Within RPBE on r2SCAN+rVV10 geometries, isolated chromium atom on a free-standing hexagonal BN monolayer with a quadruple vacancy, formed by removing one B atom and the three atoms bonded to it (remark: the same calculation in r2SCAN+rVV10 missed its lab check) is found to have an Eb at the lowest-energy site, relative to the free atom (positive = bound) of 1.03 eV and an energy at the most stable site relative to an adatom on the pristine sheet of -1.16 eV.

CF3C(O)2CHC(CF3)O/Cu(111) was studied in rev-vdW-DF2 (remark: this method missed its lab check), where its E_f (vs. H2O(g), CH4(g), HF(g), H2(g)) equals 9.95 eV.

Within LAK on r2SCAN geometries, an In atom (bonded to 5 O at 2.02 to 2.26 Å) in a-In–Ga–Zn–O with cation ratio In:Ga:Zn = 1:1:4 (quenched sample no. 2, free of defects) (remark: such values missed their lab check, which had only other elements; a learned potential made the glass) is found to have a C_Q(¹¹⁵In) of -162 MHz.

Within r2SCAN+rVV10, the etch step *Ga + *OH + HF(g) → *Ga-F + H2O(g) (HF turning OH into H2O) on GaN(10-10), with one OH on each top Ga and one H on each top N (0.99 nm² cell) (remark: charges from the smooth valence density) is found to have a QTAIM charge of the reacting O atom in the transition state of -1.34 e, a QTAIM charge of the reacting F atom in the transition state of -0.81 e and a QTAIM charge of the reacting H atom in the transition state of 0.70 e.